Computed values

Task: estimate the r²SCAN with HSE06 band edges result for a vacancy on the B sublattice in Ba6SrZr(BO3)6 [R-3, rhombohedral] (remark: further charges may be stable).
Answer: N_unpaired (q = +2) 1, N_unpaired (q = +1) 0.00, N_unpaired (q = 0) 1, N_unpaired (q = -1) 0.00 and N_unpaired (q = -3) 0.00

Task: estimate the r²SCAN with HSE06 band edges result for a vacancy on the Al sublattice in rhombohedral perovskite LaAlO3 (remark: further charges may be stable).
Answer: N_unpaired (q = +3) 0.00, N_unpaired (q = +1) 0.00, N_unpaired (q = -2) 1 and N_unpaired (q = -3) 0.00

Q: What does r²SCAN+rVV10 with HSE06 band edges give for Sb on the Al site in GaAlSb2 [P-4m2, tetragonal]?
A: The N_unpaired (q = +2) is 0.00, the N_unpaired (q = +1) is 1 and the N_unpaired (q = 0) is 0.00.

Q: What does r²SCAN with HSE06 band edges give for an O interstitial in Ga3O3(PO4) [R3m, rhombohedral]?
A: The N_unpaired (q = +2) is 0.00, the N_unpaired (q = +1) is 1, the N_unpaired (q = 0) is 0.00, the N_unpaired (q = -1) is 1 and the N_unpaired (q = -2) is 0.00.

Q: What does r²SCAN with HSE06 band edges give for an O interstitial in FrSc(SeO4)2 [P-3, trigonal]?
A: The N_unpaired (q = +2) is 2, the N_unpaired (q = +1) is 1, the N_unpaired (q = 0) is 2 and the N_unpaired (q = -2) is 0.00.

Task: estimate the r²SCAN with HSE06 band edges result for an interstitial Mo atom in monoclinic ZrO2 [P2_1/c, monoclinic] (remark: further charges may be stable).
Answer: N_unpaired (q = +6) 0.00, N_unpaired (q = +5) 1, N_unpaired (q = +3) 1, N_unpaired (q = +1) 1 and N_unpaired (q = 0) 0.00

Q: What does r²SCAN with HSE06 band edges give for a vacancy on the B sublattice in ScIn(BO3)2 [R-3, rhombohedral]?
A: The N_unpaired (q = +2) is 1, the N_unpaired (q = +1) is 0.00, the N_unpaired (q = -2) is 1 and the N_unpaired (q = -3) is 0.00.

Task: estimate the r²SCAN+rVV10 with HSE06 band edges result for Te on the Cd site in CdZnTe2 [I-42d, tetragonal].
Answer: N_unpaired (q = +2) 0.00, N_unpaired (q = +1) 1, N_unpaired (q = 0) 0.00, N_unpaired (q = -1) 1 and N_unpaired (q = -2) 0.00

Q: What does r²SCAN with HSE06 band edges give for P replacing Si in pectolite (NaCa2Si3O8(OH)) (atomic position 2i: 0.36, 0.76, 0.55)?
A: The N_unpaired (q = +1) is 0.00, the N_unpaired (q = 0) is 1 and the N_unpaired (q = -1) is 0.00.

Q: What does r²SCAN with HSE06 band edges give for Mo on the Sc site in orthorhombic Sc2Mo3O12 (remark: further charges may be stable)?
A: The N_unpaired (q = +3) is 0.00, the N_unpaired (q = +2) is 1, the N_unpaired (q = +1) is 2 and the N_unpaired (q = 0) is 3.

Task: estimate the r²SCAN+rVV10 with HSE06 band edges result for C vacancy in C7H7NO6Sr [P-1] (site 2i at 0.18 0.68 0.91).
Answer: N_unpaired (q = +1) 1 and N_unpaired (q = 0) 0.00

Q: What does r²SCAN+rVV10 with HSE06 band edges give for an interstitial H atom in HfSe3 [P2_1/m, monoclinic]?
A: The N_unpaired (q = +1) is 0.00 and the N_unpaired (q = 0) is 1.